First-principles data

According to HSE, a nearest-neighbor Cu_Zn–Li_Zn pair in wurtzite zinc monoxide (P6₃mc) (charge -1, spin 1/2, about Cs symmetry, nucleus: Zn with 4 O at 1.94 to 1.99 Å, 3.13 Å from the atom with the most spin, mean of 2 alike) (remark: the isotropic part lacks core polarization) has a principal component of A(⁶⁷Zn) with the smallest absolute value of -2.50 MHz, a zinc-67 hyperfine interaction along the principal axis of intermediate coupling strength of -2.56 MHz and a zinc-67 hyperfine interaction along the principal axis of strongest coupling of -3.50 MHz.